Task: estimate the transition-state theory on ωB97M-V//r2SCAN+rVV10 result for the reaction Ru(chd)(CO)3 → Ru(chd)(CO)2* + CO (Ru(chd)(CO)3 = tricarbonyl(1,3-cyclohexadiene)ruthenium) at a full inhibitor layer of butylphosphonic acid (bound by BuPO3H2 + OH* → PC4H10O3* + H2O; 3.4 per nm²), less one molecule per cell, on amorphous SiO2 with 4.1 OH/nm² (1.45 nm² supercell, gas pressure 10 Pa) (remark: not checked against measurements; from a constrained structure, not a true saddle; one patch of a glass that a learned potential made; the slab has a lower form; with estimated vibrations).
Answer: log10 of net reaction events per site per second at 150 °C, disregarding competing reactions -12.5, log10 of net reaction events per site per second at 250 °C, disregarding competing reactions -10.1 and log10 of net reaction events per site per second at 350 °C, disregarding competing reactions -8.5

Task: estimate the transition-state theory on HSE06-D3(BJ)//r2SCAN+rVV10 result for the reaction O-[C4H12NSi]* + Hf(NEtMe)4 → O-Hf(NEtMe)3* + [C4H12NSi]NEtMe (Hf(NEtMe)4 = tetrakis(ethylmethylamido)hafnium) at a full inhibitor layer of bis(dimethylamino)dimethylsilane (bound by SiMe2(NMe2)2 + H* → SiC4H12N* + C2H7N; 1.7 per nm²) on amorphous HfO2 with 6.7 OH per nm² (1.19 nm² cell, gas at 10 Pa) (remark: not checked against measurements; a higher saddle may lie on the way; from a constrained structure, not a true saddle; one patch of a glass that a learned potential made; other bonds change too; the true top may be higher; with estimated vibrations).
Answer: log10 of the surface reaction rate constant relative to the adsorbed state, k in s⁻¹, T = 250 °C -8.8

Q: What does transition-state theory on optB88-vdW//r2SCAN+rVV10 (no better than guessing on published processes) give for the initial uptake of (2,4-dimethylpentadienyl)(ethylcyclopentadienyl)ruthenium with no inhibitor on bare W(110) versus amorphous SiO2 with 4.1 OH per nm² (precursor at 10 Pa) (remark: r2SCAN+rVV10 missed its lab check on sticking probabilities; first steps on ideal surfaces, not a film's selectivity; one patch of a glass that a learned potential made; the slab has a lower form; this approach missed its lab check on selectivity; uptake on SiO2 is rough; uptake on W(110) may be too high)?
A: The log10 of the uptake rate ratio of W(110) to SiO2 at 250 °C is 4.3 and the log10 of the uptake rate ratio of W(110) to SiO2 at 350 °C is 3.4.

Q: What does PW6B95-D3(BJ)//ωB97X-D3(BJ) give for the gas-phase abstraction Ru(EtCp)(dmpd) + H → Ru(cyclo[C(CHCH3)CHCHCHCH])(dmpd) + H2 (dmpd: 2,4-dimethylpentadienyl) (remark: the same calculation in ωB97M-V missed its lab check on transition metals' reaction enthalpies)?
A: The enthalpy of reaction at 298 K is -63.3 kJ/mol.

Q: What does r2SCAN+rVV10 give for the Cl interstitial (Cl_i) in zinc-blende indium(III) antimonide?
A: The r_min(Cl–In), charge state q = +1 is 2.52 angstrom.

Q: What does DFT-r2SCAN give for fcc Ir(111) with 7.8 H atoms per nm², deposited at random and annealed (mean of 2 samples, 102 Å² surface cell)?
A: The mean Ir–H bond distance across the interface between added atoms and substrate is 1.77 angstrom.

Q: What does LAK on r2SCAN geometries give for an O atom (neighbours Ga at 1.88 Å (which has 4 O), Zn at 2.02 Å (3 O), Zn at 2.06 Å (5 O), In at 2.34 Å (3 O); 2.62 Å from the defect) at an O vacancy (charge 0; the missing O was bonded to 1 In, 1 Ga and 1 Zn; nearest metals In at 1.6 Å, Ga at 1.6 Å, Zn at 2.7 Å, Zn at 3.1 Å and Ga at 3.4 Å) in glassy InGaZnO4 (remark: such values missed their lab check; a learned potential made the glass)?
A: The electric quadrupole coupling constant C_Q of the O-17 nucleus is -2.00 MHz and the quadrupolar asymmetry is 0.55.

Task: estimate the DFT-r2SCAN result for vacancy-assisted Cu migration in titanium trialuminide (#139) (occupying the Al lattice site, associated with a missing Al atom) (remark: not checked against measurements; activation energies built on it missed their lab check).
Answer: migration barrier within the (001) plane 1.39 eV, upper bound on the migration barrier for three-dimensional diffusion 1.95 eV and maximum saddle-point energy of the dopant-moving jumps, with the lowest dopant–vacancy pair as zero 1.39 eV